When an O–H defect pair (O$_\text{i}$–H$_\text{i}$) in zincblende Si$_{0.5}$Ge$_{0.5}$ (an ordered alloy, charge 0, spin 1/2, about Cs symmetry, nucleus: Ge with 4 Si at 2.40 Å, 3.85 Å from the atom with the most spin) is calculated with r²SCAN on HSE06 geometries (remark: this charge is never the stable one), the net spin on the atom (in its Voronoi cell) is 0.047 electrons.